Task: estimate the DFT (r2SCAN) result for YbCu2Ge2 (I4/mmm).
Answer: states at the Fermi level 0.48 per eV per atom

Task: estimate the DFT (r2SCAN) result for Li3Lu(BO3)2 (P21/c).
Answer: distance to the next valence band 0.00 eV

Q: What does r²SCAN+U+rVV10 give for RbTl2WCl8 (P2/m)?
A: The electron effective mass is 2.80 electron masses.

Task: estimate the r²SCAN+U result for CsCoPuCl6 (C2).
Answer: mean Bader basin volume (Cs) 39.7 Å³, mean Bader basin volume (Co) 10.8 Å³, mean Bader basin volume (Pu) 20.7 Å³ and mean Bader basin volume (Cl) 33.3 Å³

Task: estimate the r²SCAN+rVV10 result for Tl2CaMgBr6 (R-3).
Answer: electron mass (in the ab plane) 0.98 m_e and electron mass (along c) 0.45 m_e

Task: estimate the hybrid DFT (HSE06) result for Ag3AsSe4 (Pmn21).
Answer: calculated band gap 0.92 eV

Task: estimate the DFT (r2SCAN) result for Ba4BiInO8 (Cmmm).
Answer: mean Bader basin volume (Ba) 24.4 Å³, mean Bader basin volume (Bi) 11.9 Å³, mean Bader basin volume (In) 11.2 Å³ and mean Bader basin volume (O) 15.1 Å³

Task: estimate the r²SCAN+U result for lithium iron phosphate (Cmcm).
Answer: electron effective mass 48.00 electron masses

Task: estimate the r²SCAN+rVV10 result for K3CrNp3S8 (R-3m).
Answer: states at the Fermi level per eV per atom of its element (Cr 3d) 0.011, states at the Fermi level per eV per atom of its element (Np 6d) 0.080, states at the Fermi level per eV per atom of its element (Np 5f) 0.65 and states at the Fermi level per eV per atom of its element (S 3p) 0.054

Q: What does r²SCAN+rVV10 give for C9H9BrO (P21/c)?
A: The field gradient Vzz (O) is -16.0 ×10²¹ V/m², the field gradient's asymmetry (O) is 0.93, the quadrupole coupling size (O) is 9.88 MHz, the highest NQR line (O) is 2.64 MHz, the field gradient Vzz (Br) is 68.9 ×10²¹ V/m² and the field gradient's asymmetry (Br) is 0.04.

Task: estimate the DFT (r2SCAN) result for W2Rh4Pt3 (C2/m).
Answer: mean Bader charge (W) 1.14 e, mean Bader charge (Rh) -0.15 e and mean Bader charge (Pt) -0.56 e

Task: estimate the r²SCAN shifted to the HSE06 gap result for Bi2Ti3(PO4)6 (R3).
Answer: refractive index at 589 nm (across c) 1.93 and refractive index at 589 nm (along c) 1.94